Calculated properties

Calculations on epsilon-ZrH2 [I4/mmm, tetragonal] with r²SCAN yield a resistivity ρ at 300 K of 15.0 uOhm cm.